How well do first-principles methods describe RhB (P63/mmc)?

Lattice constant c
- calculated, PBEsol: 4.085 Å
- calculated, r2SCAN: 4.13 Å
- expt.: 4.224 Å (hexagonal)

Lattice constant a
- calculated, PBEsol: 3.363 Å
- calculated, r2SCAN: 3.364 Å
- expt.: 3.309 Å (hexagonal)